Ba2FeTaO6 [Fm-3m], (100) surface, ending in half a plane of Ba2O2 over FeTaO4 by r²SCAN+U => moment within spheres of topmost atoms (Fe) 3.81 μB